{"compound": "monoclinic zirconia", "system": "point defect Ge_{Zr}, neutral", "method": "DFT-r2SCAN", "on-site force constant of Ge along the softest direction [eV/Å²]": 16.1, "on-site force constant of Ge along the intermediate principal axis [eV/Å²]": 21.5, "largest eigenvalue of the on-site force-constant matrix of Ge [eV/Å²]": 25.0}